{"formula": "VOF", "sg": "R-3m", "experimental value": "VOF (rutile, P42/mnm): density = 4.41 g/cm³ (X-ray density, X-ray cell)", "xc": "LDA", "density [g/cm³]": 5.211, "mean distance to the nearest neighbour [Å]": 2.041, "lattice constant a [Å]": 3.327, "lattice constant c [Å]": 17.14, "shortest distance from V to another atom [Å]": 1.996}
{"formula": "In2GaSb3", "sg": "P3m1", "xc": "PET-OMat-S+D3(BJ) (machine-learned potential)", "shear modulus (Hill average) [GPa]": 19.46, "Young's modulus (Hill average) [GPa]": 50.89, "elastic constant C11 [GPa]": 74.05, "elastic constant C12 [GPa]": 32.46, "elastic constant C13 [GPa]": 25.73, "elastic constant C33 [GPa]": 81.52}
{"formula": "cubic Ni3AsF12", "sg": "Im-3m", "xc": "PBE+U", "net magnetic moment [μB per atom]": 0.31}
{"formula": "monoclinic ordered Bi2Se1.5Te1.5", "sg": "Pm", "case": "under biaxial strain of +0.5% in the (001) plane", "xc": "HSE06", "remark": "doubtful: the k-points may have missed a band edge, or a crossing of bands", "theoretical band gap [eV]": 1.09}